Simulation summary

At the HSE06 with spin-orbit coupling level, CuZn2GaTe4 (space group I-42m) shows a valley splitting energy at the top of the valence band with the HSE06 hybrid functional of 0.000 meV and a HSE06 lowest direct band gap minus fundamental band gap, both including spin–orbit coupling of 0.04 eV. At the HSE06 with spin-orbit coupling level, InGa₇Sb₈ (space group F4̄3m) shows a valley splitting energy at the top of the valence band with the HSE06 hybrid functional of 0.000 meV and a HSE06 lowest direct band gap minus fundamental band gap, both including spin–orbit coupling of 0.00 eV.